Calculations on ZrCuSiAs (space group P4/nmm) with r2SCAN yield a DOS near E_F (about ±0.4 eV) of 0.183 states/eV per atom.
Calculations on the neutral point defect Hf_Mg in MgHfOs₂C₄ (space group P4mm) (periodic cell with 32 atoms) with r2SCAN yield a DOS near E_F (about ±0.4 eV) of 0.375 states/eV per atom.
With revPBE, we obtain for the point defect Pb_Hf (next to 3 C and 3 N) in CrHf₂CN₂ (space group P3m1) (with 25% lead) a DOS near E_F (about ±0.4 eV) of 0.229 states/eV per atom, a near-E_F spin polarization of 19.94 %, a total magnetization of the cell of 4.66 μ_B and a highest spin moment of any atom of 2.386 μ_B.
Calculations on the point defect N_C (site 2 of 3) in Ta₃NbC₃ (space group R3m) (1-in-12 replacement) with PBEsol yield a DOS near E_F (about ±0.4 eV) of 0.315 states/eV per atom.
With PBE+D3(BJ), we obtain for the point defect P_Se (site 1 of 3) in HfPtSSe₃ (space group P3m1) (1-in-12 replacement) a DOS near E_F (about ±0.4 eV) of 0.230 states/eV per atom.
With LDA, we obtain for the point defect P_Ge (site 2 of 3) in Si₂CGe (space group P3m1) (1-in-9 replacement) a DOS near E_F (about ±0.4 eV) of 0.199 states/eV per atom.
Calculations on the point defect Cl_S (site 1 of 2) in Pt₄S₂Se₃Te₃ (space group P3m1) (with 16.7% chlorine) with r2SCAN+D3(BJ) yield a DOS near E_F (about ±0.4 eV) of 0.316 states/eV per atom.
With AM05, we obtain for Ge substituting for Sb in Cu2Sb (space group P4/nmm) (1 in 8) a DOS near E_F (about ±0.4 eV) of 0.301 states/eV per atom.
Calculations on a neutral B interstitial in Cu2H (space group C2/m) (36-atom cell) with LDA yield a DOS near E_F (about ±0.4 eV) of 0.169 states/eV per atom.
With LDA, we obtain for Ta substituting for Nb (3-fold site) in Nb2O3Se (space group P3m1) (under -3% of biaxial strain in the (0001) plane (on the ordered crystal's own axes), 25% Ta) (remark: doubtful) a DOS near E_F (about ±0.4 eV) of 0.769 states/eV per atom.
With r2SCAN, we obtain for Si₆CSn₅ (space group Cm) a DOS near E_F (about ±0.4 eV) of 0.356 states/eV per atom.
Calculations on the neutral point defect Bᵢ in WGeSi (space group I4mm) (periodic cell with 27 atoms) with PBE yield a DOS near E_F (about ±0.4 eV) of 0.231 states/eV per atom.